Task: estimate the r²SCAN result for Nb₄In₂N₃ (R-3m).
Answer: magnetic moment 0.00 Bohr magnetons per atom

Task: estimate the HSEsol result for Ba24In16GaP31 (P1).
Answer: magnetic moment 0.00 Bohr magnetons per atom

Q: What does r²SCAN give for Tc₂₄Ti₂₂Sc₄Ba (P4/mmm)?
A: The magnetic moment is 0.00 Bohr magnetons per atom.

Task: estimate the r²SCAN result for Sn₃Fe₄Hf₄Sb (P-43m).
Answer: magnetic moment 0.58 Bohr magnetons per atom

Q: What does r2SCAN+U give for FeBaSi₃O₉ (Cc)?
A: The magnetic moment is 0.29 Bohr magnetons per atom.

Task: estimate the HSE result for Mg3Al2N4 (C2/c).
Answer: magnetic moment 0.00 Bohr magnetons per atom

Q: What does r2SCAN+rVV10 give for Sb4Si3O12 (I-43d)?
A: The magnetic moment is 0.00 Bohr magnetons per atom.

Task: estimate the r2SCAN+rVV10 result for AgBa₄Na₃Te₄F₄ (P-42m).
Answer: magnetic moment 0.00 Bohr magnetons per atom

Task: estimate the r²SCAN result for Sc11Ti13N22 (C2/m).
Answer: magnetic moment 0.00 Bohr magnetons per atom

Q: What does r²SCAN give for Ta₃Ca₂NaO₁₀ (P2₁)?
A: The magnetic moment is 0.00 Bohr magnetons per atom.

Q: What does r²SCAN give for Mo₃ScN₆ (P6₃22)?
A: The magnetic moment is 0.00 Bohr magnetons per atom.

Task: estimate the r²SCAN result for SiC (P63).
Answer: magnetic moment 0.00 Bohr magnetons per atom

Task: estimate the r2SCAN+U+rVV10 result for Ti2O3F2 (Cmmm).
Answer: magnetic moment 0.00 Bohr magnetons per atom

Task: estimate the r²SCAN result for Co₄La₃Si₂B₂Br (Amm2) (remark: the magnetic order is undecided).
Answer: magnetic moment 0.00 Bohr magnetons per atom

Task: estimate the r²SCAN result for Mg₂₃Tb₆ (Fm-3m) (remark: 4f moments left out).
Answer: magnetic moment 0.00 Bohr magnetons per atom

Q: What does r²SCAN give for BeMg₂B₅ (R-3m)?
A: The magnetic moment is 0.00 Bohr magnetons per atom.